DFT results

* tetragonal LiYVWO$_6$ (P4$_2$/n, #86): r2SCAN+U with independent particles and r2SCAN+U's gap, where absorption reaches 1 per μm (remark: by direct transitions alone, 0.17 eV above the indirect gap) photon energy at which absorption reaches 1 per μm 1.35 eV
* orthorhombic ZnSnO$_2$ (Pca2$_1$, #29): r2SCAN with independent particles and HSE06's gap, where absorption reaches 1 per μm (remark: by direct transitions alone, 0.09 eV above the indirect gap) photon energy at which absorption reaches 1 per μm 3.27 eV
* orthorhombic Ga$_4$Se$_3$ (Pnnm, #58): r2SCAN with independent particles and HSE06's gap, where absorption reaches 1 per μm photon energy at which absorption reaches 1 per μm 0.86 eV
* trigonal ordered ZnTe$_{0.8}$Se$_{0.2}$ (P3m1, #156): r2SCAN with independent particles and HSE06's gap, where absorption reaches 1 per μm (remark: 0.47 eV above the gap) photon energy at which absorption reaches 1 per μm 2.01 eV
* tetragonal AlNb$_2$O$_6$ (P4$_2$/mnm, #136): an independent-particle absorption spectrum (r2SCAN, shifted to HSE06's gap) (remark: by direct transitions alone, 0.03 eV above the indirect gap) photon energy at which absorption reaches 1 per μm 1.63 eV
* triclinic TiMo$_6$S$_8$ (P1, #1): an independent-particle absorption spectrum (r2SCAN, shifted to HSE06's gap) (remark: by direct transitions alone, 0.10 eV above the indirect gap) photon energy at which absorption reaches 1 per μm 0.89 eV
* monoclinic ordered GeSe$_{0.5}$S$_{0.5}$ (P2$_1$/m, #11): r2SCAN+D4 with independent particles and HSE06's gap, where absorption reaches 1 per μm (remark: by direct transitions alone, 0.25 eV above the indirect gap) photon energy at which absorption reaches 1 per μm 1.78 eV
* hexagonal ordered Rb$_{0.5}$K$_{0.5}$Te (P$\bar{6}$2m, #189): r2SCAN+rVV10 with independent particles and HSE06's gap, where absorption reaches 1 per μm (remark: by direct transitions alone, 1.91 eV above the indirect gap) photon energy at which absorption reaches 1 per μm 2.92 eV
* GdAu3O6 (P-3m1), gap: HSE06, wavelength: 589, thickness: 500: r2SCAN with independent particles and HSE06's gap, where absorption reaches 1 per μm (remark: by direct transitions alone, 0.44 eV above the indirect gap) photon energy at which absorption reaches 1 per μm 3.57 eV
* Cs8Cd9Te15 (Cm), gap: HSE06, wavelength: 589, thickness: 500: r2SCAN+rVV10 with independent particles and HSE06's gap, where absorption reaches 1 per μm (remark: by direct transitions alone, 0.20 eV above the indirect gap) photon energy at which absorption reaches 1 per μm 1.21 eV
* trigonal Mg$_3$Te$_2$I$_2$ (P$\bar{3}$m1, #164): r2SCAN+rVV10 with independent particles and HSE06's gap, where absorption reaches 1 per μm (remark: by direct transitions alone, 0.89 eV above the indirect gap) photon energy at which absorption reaches 1 per μm 3.33 eV
* rhombohedral TiVO$_3$ (R$\bar{3}$, #148), gap: HSE06, wavelength: 589, thickness: 500: r2SCAN+U with independent particles and HSE06's gap, where absorption reaches 1 per μm (remark: by direct transitions alone, 0.26 eV above the indirect gap) photon energy at which absorption reaches 1 per μm 1.91 eV